Computed values

P-type transport in tetragonal CaTe$_{2}$ (space group I4/mcm, #140) was studied in r2SCAN + spin-orbit coupling (remark: The undoped crystal's own electrons and holes change the coefficient by 10 μV/K or more up to 10¹⁸ per cm³ at 300 K, up to 10¹⁹ at 600 K and up to 10²⁰ at 900 K, and the second set's often at heavier doping and lower temperature too. Those values, of which some even have their sign reversed, hang on the gap, and on giving electrons and holes the same relaxation time. r2SCAN usually makes a gap too narrow. HSE06 gives these bands a gap of 0.58 eV), where its absolute Seebeck coefficient S(T = 900 K) at doping level N = 1e+18 cm⁻³ equals -53 μV/K, its absolute Seebeck coefficient S(T = 900 K) at doping level N = 1e+19 cm⁻³ equals -8 μV/K and its absolute Seebeck coefficient S(T = 900 K) at doping level N = 1e+20 cm⁻³ equals 129 μV/K. tetragonal PtZnTeO$_{6}$ (space group P4$_{2}$nm, #102) (at a temperature of 600 K) was studied in DFT (r2SCAN), where its frequency at 50% cumulative lattice thermal conductivity equals 80 cm⁻¹ and its frequency at 90% cumulative lattice thermal conductivity equals 192 cm⁻¹. cubic Cd$_{3}$HgSe$_{4}$ (space group P$\bar{4}$3m, #215) was studied in DFT (r2SCAN), where its valence band edge slope dE_v/dT at 300 K with fixed lattice parameters equals 0.11 meV/K, its VBM ZPR (fixed lattice) equals 26 meV and its VB edge energy shift ΔE$_{v}$ at 300 K excluding lattice expansion equals 47 meV. Within DFT (r2SCAN), orthorhombic Ca$_{2}$GeP$_{2}$ (space group Cmc2$_{1}$, #36) (remark: signs depend on the cell's orientation) is found to have a Pockels coefficient r$_{33}$ of -3.36 pm/V, a Pockels coefficient r$_{51}$ of -1.51 pm/V, a Pockels coefficient r$_{42}$ of -1.22 pm/V, a Pockels coefficient r$_{23}$ of -0.55 pm/V and a Pockels coefficient r$_{13}$ of -0.48 pm/V. Within r2SCAN+U, BaSrLaWO6 (space group P-1) is found to have a highest phonon frequency ω$_{max}$ of 768 cm⁻¹, a mean vibrational frequency of 269 cm⁻¹, a Debye characteristic temperature from the first moment of the phonon spectrum of 515 K, a widest phononic band gap of 68 cm⁻¹, a zero-point vibrational energy of 50.0 meV/atom and a specific heat c$_{v}$ at 298 K of 0.327 kJ/(kg K). orthorhombic Ti$_{3}$Bi$_{4}$O$_{12}$ (space group Aea2, #41) was studied in DFT (r2SCAN), where its isotropic average of the electronic dielectric tensor equals 6.23. Within r2SCAN and r2SCAN+rVV10, monoclinic Ga$_{2}$S$_{3}$ (space group Cm, #8) (remark: signs depend on the cell's orientation) is found to have a Pockels coefficient r$_{62}$ of -1.87 pm/V, a Pockels coefficient r$_{42}$ of -1.57 pm/V, a Pockels coefficient r$_{31}$ of 1.52 pm/V, a Pockels coefficient r$_{53}$ of 1.49 pm/V, a Pockels coefficient r$_{13}$ of -1.36 pm/V and a Pockels coefficient r$_{33}$ of 1.33 pm/V. monoclinic SnBiBS$_{4}$ (space group P2$_{1}$, #4) was studied in r2SCAN+rVV10, where its volume equals 23.3 A^3/atom.